[SevenNet-0 (machine-learned potential)] RhCo2 (P-3m1): formation energy from the elements = 0.06 eV atom⁻¹
[r2SCAN] In4PAs3 (R3m): calculated largest eigenvalue gap in the neighborhood of the Fermi level = 0.262 eV, calculated HOMO-LUMO gap = 0.262 eV
[PBE] In3NAsSb (P3m1), (11-20) slab, 8.3 Å thick film: valence band maximum below the vacuum level = 4.73 eV
[PET-OMat-S+D3(BJ) (machine-learned potential)] Bi4AsSe4Br (C2/m): Voigt–Reuss–Hill shear modulus = 17.19 GPa, Hill Young's modulus EH = 44.24 GPa, maximum phonon frequency at Γ (simulation cell) = 179.9 cm-1
[PBEsol] TaNbP2 (Pc), (010) surface, 4.7 Å film: mean nearest-neighbour distance = 2.483 angstrom, slab thickness d between the centres of the outermost atoms = 3.799 angstrom, minimum atomic pair distance r_min = 2.443 angstrom
[PBE] thortveitite (Sc2Si2O7) (C2/m), Ti substituting for Sc, 1 in 6: largest local spin magnetic moment μ_spin = 0.845 μ_B
[PBE] InGa2As3 (P3m1), neutral In self-interstitial (In(i)), periodic cell with 24 atoms: calculated HOMO-LUMO gap = 0.000 eV
[PBEsol] InGaAlAs3 (P3m1): lowest optical-branch frequency at the BZ center (negative for an imaginary mode) = 43.95 cm-1
[PBEsol+U] PbGeTi2O6 (I4mm): hole effective mass mh* harmonically averaged over directions = 0.844 m0
[PBE+D3(BJ)] Ta2Se3S2 (C2/m): calculated electronic band gap = 0.00 eV
[vdW-DF2] AuCu2Al (Pmmm) (remark: doubtful: it relaxed to a cell whose proportions differ from the given one's by over 8%): transverse wave speed cT in a polycrystalline solid = 1.491 km/s, ΘD (elastic) = 201.3 K
[PBE+D3(BJ)] NbMoSe4 (Pmmn), two-dimensional (2D) nanosheet, 1 layer thick: cleaving energy = 0.61 J/m²